According to DFT-PBEsol, Mg3CuAl3Si2 [#189] has an electrical resistivity at 300 K of 16.2 μΩ·cm.